First-principles data

r²SCAN run on an extra Pt atom in amorphous HfO2, Fermi level at mid-gap (remark: not checked against measurements; a learned potential made the glass) finished: most stable charge state = 0.00 e